Relaxed structures from a DFT study of the aqueous equilibrium [Ru(OH)4(H2O)2] + C2H2O4 ⇌ [RuO(C2O4)(H2O)3] + 2 H2O; ligand, in any protonation state: oxalate

They can include metastable forms and fragments. Learned potentials proposed many of the starting structures.

A dissolved species (2 C, 6 H, 8 O and 1 Ru atoms, triplet), relaxed in B3LYP-D4 in a continuum of water:
17
pbc="F F F"
Ru 0.319 0.302 0.279
O 0.564 -0.226 -1.655
C 0.615 -1.509 -1.849
O 0.769 -2.039 -2.94
C 0.447 -2.376 -0.56
O 0.279 -1.7 0.536
O 0.467 -3.597 -0.624
O 0.046 2.355 -0.154
O -1.874 0.154 -0.06
O -0.224 0.713 2.287
O 2.024 0.482 0.606
H 0.239 2.96 0.583
H 0.568 2.678 -0.909
H -2.224 0.796 -0.7
H -2.176 -0.717 -0.371
H -0.017 1.612 2.596
H 0.18 0.11 2.936

A dissolved species (2 C, 6 H, 8 O and 1 Ru atoms, triplet), relaxed in B3LYP-D4 in a continuum of water:
17
pbc="F F F"
Ru -0.378 0.33 0.13
O 0.503 0.177 -1.682
C 0.401 -1 -2.219
O 0.854 -1.303 -3.315
C -0.35 -2.058 -1.35
O -0.77 -1.622 -0.201
O -0.499 -3.203 -1.753
O 1.54 -0.368 1.015
O -1.078 0.289 2.133
O 0.382 2.272 0.493
O -1.901 0.918 -0.486
H 1.888 -1.19 0.63
H 2.266 0.277 0.954
H -1.84 -0.301 2.271
H -1.344 1.153 2.493
H -0.083 2.782 1.179
H 0.41 2.845 -0.293

A dissolved species (2 C, 6 H, 8 O and 1 Ru atoms, singlet), relaxed in B3LYP-D4 in a continuum of water:
17
pbc="F F F"
Ru 0.411 0.28 0.423
O -0.97 -1.142 0.23
C -2.125 -0.724 -0.23
O -3.107 -1.435 -0.339
C -2.155 0.781 -0.633
O -1.056 1.419 -0.399
O -3.164 1.269 -1.127
O 1.909 -0.922 1.339
O -0.034 0.884 2.1
O 1.733 1.415 -0.231
O 0.87 -0.711 -1.524
H 1.834 -1.866 1.112
H 2.812 -0.666 1.078
H -0.802 1.49 2.083
H 1.348 2.223 -0.622
H 0.686 -1.666 -1.501
H 1.81 -0.628 -1.759

A dissolved species (2 C, 6 H, 8 O and 1 Ru atoms, singlet), relaxed in B3LYP-D4 in a continuum of water:
17
pbc="F F F"
Ru -0.157 -1.134 0.053
O 0.192 4.241 -0.201
C -0.585 3.229 0.15
O -1.689 3.383 0.62
C 0.064 1.839 -0.099
O -0.663 0.853 0.23
O 1.206 1.825 -0.584
O -0.363 -1.25 1.891
O -1.601 -1.321 -1.088
O 1.528 -0.868 -0.654
O 0.227 -3.198 -0.169
H 1.036 3.883 -0.554
H -0.226 -2.157 2.227
H -1.7 -2.25 -1.376
H 1.674 0.108 -0.737
H -0.118 -3.777 0.534
H 1.176 -3.406 -0.243

A dissolved species (2 C, 4 H, 7 O and 1 Ru atoms, singlet), relaxed in B3LYP-D4 in a continuum of water:
14
pbc="F F F"
Ru 0.304 -0.432 0.283
O -1.447 0.336 0.326
C -1.661 1.322 -0.55
O -2.718 1.897 -0.633
C -0.432 1.656 -1.446
O -0.507 2.538 -2.287
O 0.607 0.927 -1.202
O 1.669 0.29 1.265
O 0.703 -1.814 -0.849
O -0.096 -1.817 1.837
H 2.114 1.015 0.78
H 0.967 -1.49 -1.735
H 0.045 -2.746 1.579
H 0.452 -1.682 2.631

A dissolved species (2 C, 8 H, 9 O and 1 Ru atoms, singlet), relaxed in B3LYP-D4 in a continuum of water:
20
pbc="F F F"
Ru -0.334 0.96 -0.319
O -0.697 -0.914 0.445
C 0.062 -1.558 1.238
O 1.137 -1.197 1.728
C -0.498 -2.966 1.585
O 0.285 -3.615 2.434
O -1.528 -3.405 1.122
O -0.093 2.912 -1.095
O -1.274 0.355 -1.863
O 1.239 1.324 0.665
O 1.314 0.033 -1.602
O -1.682 1.607 0.775
H -0.14 2.986 -2.064
H 1.095 0.068 -2.548
H -0.091 -4.496 2.628
H -1.831 2.559 0.614
H 1.477 0.505 1.157
H -1.362 1.04 -2.548
H 2.15 0.518 -1.504
H 0.772 3.284 -0.846

A dissolved species (2 C, 6 H, 8 O and 1 Ru atoms, singlet), relaxed in B3LYP-D4 in a continuum of water:
17
pbc="F F F"
Ru 0.405 0.228 0.387
O -1.011 -1.16 0.217
C -2.166 -0.717 -0.215
O -3.165 -1.406 -0.302
C -2.17 0.788 -0.619
O -1.051 1.399 -0.407
O -3.177 1.3 -1.092
O 1.863 -1.049 1.257
O 0.019 0.846 2.077
O 1.726 1.34 -0.307
O 0.811 -0.78 -1.563
H 2.483 -1.418 0.604
H 2.418 -0.608 1.924
H -0.735 1.469 2.083
H 1.343 2.159 -0.677
H 0.678 -1.742 -1.517
H 1.73 -0.65 -1.851

A dissolved species (2 C, 6 H, 8 O and 1 Ru atoms, singlet), relaxed in B3LYP-D4 in a continuum of water:
17
pbc="F F F"
Ru 0.421 0.29 0.423
O -0.961 -1.132 0.23
C -2.115 -0.713 -0.232
O -3.095 -1.425 -0.345
C -2.145 0.793 -0.632
O -1.045 1.43 -0.397
O -3.153 1.282 -1.125
O 1.927 -0.905 1.337
O -0.022 0.891 2.101
O 1.748 1.42 -0.229
O 0.873 -0.696 -1.529
H 1.71 -1.854 1.335
H 2.788 -0.836 0.888
H -0.79 1.498 2.085
H 1.366 2.225 -0.628
H 0.679 -1.648 -1.514
H 1.812 -0.62 -1.767

A dissolved species with 12 outer waters (2 C, 30 H, 20 O and 1 Ru atoms, triplet), relaxed in B3LYP-D4 in a continuum of water:
53
pbc="F F F"
Ru 0.374 -0.198 -0.149
O 0.896 0.01 -2.099
C 1.643 -0.942 -2.544
O 2.096 -0.994 -3.686
C 1.976 -2.075 -1.524
O 1.46 -1.909 -0.344
O 2.677 -3.021 -1.85
O 2.294 0.718 0.247
O 0.138 -0.338 1.927
O -0.579 1.635 -0.054
O -1.148 -1.011 -0.515
H 2.449 1.677 0.007
H 2.635 0.558 1.158
H -0.053 -1.244 2.307
H -0.547 0.301 2.276
H -0.949 1.902 0.818
H -0.268 2.42 -0.595
O 2.728 3.206 -0.554
H 2.874 3.844 0.161
H 1.86 3.458 -0.954
O -3.491 0.372 -0.914
H -2.623 -0.093 -0.85
H -3.256 1.297 -1.079
O 1.786 1.314 -5.19
H 1.9 0.489 -4.66
H 2.631 1.782 -5.107
O -1.686 1.5 2.413
H -1.777 2.025 3.221
H -2.54 0.995 2.286
O -3.803 -0.037 1.836
H -3.386 -0.928 1.848
H -3.836 0.175 0.874
O -0.262 2.722 -4.067
H -0.485 3.424 -4.696
H 0.495 2.232 -4.48
O 2.793 -0.166 2.776
H 1.815 -0.128 2.813
H 3.111 0.341 3.538
O -3.792 -4.655 0.352
H -3.322 -3.876 0.736
H -4.669 -4.64 0.764
O -0.121 -2.789 2.934
H -0.157 -2.801 3.902
H 0.823 -2.992 2.691
O -2.453 -2.476 1.381
H -1.722 -2.723 1.985
H -1.991 -1.999 0.649
O 2.439 -2.94 2.05
H 2.759 -2.097 2.43
H 2.172 -2.685 1.139
O 0.236 3.595 -1.594
H 0.065 3.313 -2.538
H -0.21 4.448 -1.479
